Computed values

Ti6Rh7Al16 in Fm-3m; MACE-MPA-0 (machine-learned potential); formation enthalpy -0.75 eV per atom
(110)-oriented tetragonal Ni8 P1 surface in I4/mmm, No. 139, thickness t = 10.3 Å; DFT (r2SCAN) (remark: doubtful); workfunction 4.87 eV